First-principles data

## aqueous cleavage of the Sn-O bond of Sn(OH)3-OIn(OH)2(H2O) (a cluster model of an oxide of In, Ga, Zn or Sn, such as IGZO or ITO) by acid hydrolysis with H3O⁺, explicit solvation by 3 extra waters, 1 molar etchant, hydrolytic mechanism
LC-ωPBE-D3(BJ)/SMD//B3LYP-D4 results
remark: this method missed its lab check; includes the metal's uptake of water; the metal may hold too few waters; forms with a further bridge, which can be much lower, were left out
Gibbs free energy of the reactant complex relative to the separated reactants at 25 °C: -119.3 kJ/mol
TS ΔG relative to infinitely separated reactants, Sn-O cleavage and H transfer, 25 °C: -64.7 kJ/mol
Gibbs free energy of the product complex relative to the separated reactants at 25 °C: -90.1 kJ/mol

## aqueous-phase scission of the zinc–sulfur bond in Zn(OH)(H₂O)₂-SH (a molecular model for ZnS) by the OH⁻ ion, explicit solvation by 3 extra waters, 1 molar etchant, hydrolytic mechanism
LC-ωPBE-D3(BJ)/SMD//B3LYP-D4 results
remark: this method missed its lab check; includes the metal's uptake of water; the metal may hold too few waters
Gibbs free energy of the reactant complex relative to the separated reactants at 25 °C: -23.6 kJ/mol
ΔG(separated reactants → TS, 25 °C) for concerted Zn–O formation and Zn–S cleavage: 39.0 kJ/mol
Gibbs free energy of the product complex relative to the separated reactants at 25 °C: 24.8 kJ/mol

## Al–N bond cleavage in Al(OH)₂(H₂O)-NH₂ (a cluster model of AlN) by HF in aqueous solution, 3 additional explicit waters, etchant concentration 1 mol/L, via initial coordination of the entering group to the metal
ωB97M-V/SMD//B3LYP-D4 results
remark: this method missed its lab check; includes the metal's uptake of water; the metal may hold too few waters
Gibbs free energy of the reactant complex relative to the separated reactants at 25 °C: -0.5 kJ/mol
Gibbs free energy of the first transition state (Al-F bond formation and H transfer) relative to the separated reactants at 25 °C: 25.1 kJ/mol
Gibbs free energy of the intermediate (bond intact, new non-water ligand on the metal) relative to the separated reactants at 25 °C: -34.5 kJ/mol
ΔG(isolated reactants → transition state 2) for cleavage of the Al–N bond at 25 °C: -1.0 kJ/mol
Gibbs free energy of the product complex relative to the separated reactants at 25 °C: -46.3 kJ/mol

## the aqueous cleavage of the Ta-N bond of TaO(OH)2-NHTaO(OH)2 (a cluster model of the oxidised surface of a nitride of Ta) by HF with H3O⁺, 3 further explicit waters, etchant at 1 mol/L, its parts already together, a path on which the metal first binds the new group
ωB97M-V/SMD//B3LYP-D4 results
remark: this method missed its lab check; includes the metal's uptake of water; the metal may hold too few waters; forms with a further bridge, which can be much lower, were left out
Gibbs free energy of the reactant complex relative to the separated reactants at 25 °C: -141.0 kJ/mol
Gibbs free energy of the product complex relative to the separated reactants at 25 °C: -253.4 kJ/mol

## cleavage of the Si–H bond in SiH₂(SiH₃)-H (Si cluster model) by aqueous NH₂O⁻, 3 additional explicit water molecules, 1 M etchant, associative mechanism
ωB97M-V/C-PCM//B3LYP-D4 results
remark: this method missed its lab check
Gibbs free energy of the reactant complex relative to the separated reactants at 25 °C: 20.8 kJ/mol
Gibbs free energy of the first transition state (Si-O bond formation) relative to the separated reactants at 25 °C: 38.1 kJ/mol
Gibbs energy of the addition intermediate at 25 °C measured from the isolated reactants: 3.6 kJ/mol
G_rel of the second TS (Si–H bond rupture with H transfer, 25 °C, zero at the isolated reactants): 62.8 kJ/mol
Gibbs free energy of the product complex relative to the separated reactants at 25 °C: -62.0 kJ/mol

## aqueous reaction in which H₂O₂ oxidizes the germanium cluster model GeH(GeH₃)(OH)-H at its Ge–H bond, 3 extra explicit H2O, [etchant] = 1 M, multistep oxidation pathway
LC-ωPBE-D3(BJ)/SMD//B3LYP-D4 results
remark: this method missed its lab check
Gibbs free energy of the reactant complex relative to the separated reactants at 25 °C: 24.1 kJ/mol
ΔG‡(TS1) relative to separated reactants (Ge–O formation + 2 H transfers, 25 °C): 95.8 kJ/mol
Gibbs energy of the addition intermediate at 25 °C measured from the isolated reactants: 94.9 kJ/mol
G(TS2) − G(separated reactants) at 25 °C (TS2: H–O formation, Ge–H and O–O cleavage): 176.1 kJ/mol
Gibbs free energy of the product complex relative to the separated reactants at 25 °C: -364.4 kJ/mol

## the aqueous cleavage of the B-O bond of B(OH)2-OSi(OH)3 (a cluster model of borosilicate glass) by F⁻, no further explicit waters, etchant at 1 mol/L, associative path
r2SCAN-D4/SMD//B3LYP-D4 results
remark: this method missed its lab check; with so few waters the separated reactants lie too high, so the etchant seems too reactive
Gibbs free energy of the reactant complex relative to the separated reactants at 25 °C: -74.1 kJ/mol
Gibbs free energy of the first transition state (B-F bond formation) relative to the separated reactants at 25 °C: -37.9 kJ/mol
Gibbs energy of the addition intermediate at 25 °C measured from the isolated reactants: -74.9 kJ/mol
ΔG(isolated reactants → transition state 2) for cleavage of the B–O bond at 25 °C: 5.3 kJ/mol
Gibbs free energy of the product complex relative to the separated reactants at 25 °C: -43.8 kJ/mol

## the aqueous cleavage of the Ti-N bond of Ti(OH)3-NH2 (a cluster model of the oxidised surface of a nitride of Ti) by HF2⁻, 3 further explicit waters, etchant at 1 mol/L, a path on which the metal first binds the new group
ωB97M-V/SMD//B3LYP-D4 results
remark: this method missed its lab check; includes the metal's uptake of water; the metal may hold too few waters
Gibbs free energy of the reactant complex relative to the separated reactants at 25 °C: -10.9 kJ/mol
Gibbs free energy of the first intermediate (bond intact, new non-water ligand on the metal) relative to the separated reactants at 25 °C: -42.5 kJ/mol
free energy of the second transition state (formation of the Ti–F bond) relative to the isolated reactants at 25 °C: -26.8 kJ/mol

## H₃O⁺-assisted aqueous reaction of H₃PO₄ with the low-k SiOCH model cluster Si(OSiH₃)₂(CH₃)-OSiH₃ that breaks the Si–O bond, direct mechanism with no adduct intermediate, 3 additional explicit waters, preformed etchant complex at 1 mol/L
r2SCAN-D4/SMD//B3LYP-D4 results
remark: this method missed its lab check
Gibbs free energy of the reactant complex relative to the separated reactants at 25 °C: 29.0 kJ/mol
ΔG(separated reactants → TS, 25 °C) for concerted Si–O bond formation and cleavage with 2 H transfers: 81.1 kJ/mol
Gibbs free energy of the product complex relative to the separated reactants at 25 °C: 37.0 kJ/mol

## Si–Si bond rupture in aqueous medium with HF as the etching species (silicon represented by the cluster Si(SiH₃)(OH)₂–SiH₃), 2 additional explicit water molecules, 1 M etchant, associative mechanism
ωB97M-V/SMD//B3LYP-D4 results
remark: this method missed its lab check
Gibbs free energy of the reactant complex relative to the separated reactants at 25 °C: 19.4 kJ/mol
ΔG‡(TS1) relative to separated reactants (Si–F formation + 2 H transfers, 25 °C): 57.9 kJ/mol
Gibbs energy of the addition intermediate at 25 °C measured from the isolated reactants: 54.6 kJ/mol
ΔG(TS2) vs. separated reactants (Si–Si cleavage, 2 H transfers, 25 °C): 78.7 kJ/mol
Gibbs free energy of the product complex relative to the separated reactants at 25 °C: -118.6 kJ/mol

## the aqueous cleavage of the Si-O bond of Si(OH)3-OSiH3 (a cluster model of SiO2) by H3PO4 with H3O⁺, 3 further explicit waters, etchant at 1 mol/L, its parts already together, associative path
LC-ωPBE-D3(BJ)/SMD//B3LYP-D4 results
remark: this method missed its lab check
Gibbs free energy of the reactant complex relative to the separated reactants at 25 °C: 20.3 kJ/mol
ΔG‡(TS1) relative to separated reactants (Si–O formation + 2 H transfers, 25 °C): 68.5 kJ/mol
G(first intermediate, adduct) − G(separated reactants) at 25 °C: 52.5 kJ/mol
G_rel of the 2nd TS (H transfer, 25 °C, reference: reactants at infinite separation): 73.0 kJ/mol
ΔG of the second intermediate vs. separated reactants (adduct, 25 °C): 65.3 kJ/mol
G_rel of the 3rd TS (Si–O bond scission with H transfer, T = 25 °C, zero at isolated reactants): 70.7 kJ/mol

## Si-Ge bond oxidation in an aqueous medium with H₂SO₅ as the oxidizing agent (SiGe represented by a Si(GeH₃)(OH)₂-GeH₃ cluster), multi-step oxidation pathway, 3 extra explicit waters, 1 mol L⁻¹ pre-associated etchant
ωB97M-V/C-PCM//B3LYP-D4 results
remark: this method missed its lab check
Gibbs free energy of the reactant complex relative to the separated reactants at 25 °C: 11.6 kJ/mol
Gibbs free energy of the first transition state (Si-O bond formation and H transfer) relative to the separated reactants at 25 °C: 54.3 kJ/mol
Gibbs energy of the addition intermediate at 25 °C measured from the isolated reactants: 52.6 kJ/mol
G(TS2) − G(separated reactants), Ge–O forms, Si–Ge breaks, O–O breaks, 2 H transfers, 25 °C: 79.8 kJ/mol
Gibbs free energy of the product complex relative to the separated reactants at 25 °C: -467.1 kJ/mol